Calculated properties

α-cristobalite SiO2(101) with 4.9 single silanols per nm², band of the C-H stretch of CH3 bonded to N (2 modes per cell) at the reacting site after the step O-HfCl3* + Me2NNH2 → O-HfCl2(NHNMe2)* + HCl (earlier: HfCl4 binds at O-H and loses Cl as HCl), 1.6 nm² cell by PBEsol (remark: not checked against measurements; the product may have lower forms; rough, from few k-points) → infrared intensity (per cell, summed over both in-plane directions) 9.7 km/mol